First-principles data

r²SCAN+rVV10 gives Zn3Ga6Al4Ge3P16 (space group P-43n) a density of 3.72 g/cm³, a decomposition energy ΔE_d (compound minus competing phases) of 4 meV/atom and an atomisation energy per atom of 3.82 eV atom⁻¹.
r2SCAN meta-GGA predicts that the (104) surface of AlCo4Mn3 (space group I4/mmm) has a surface formation energy of 2.57 J m⁻².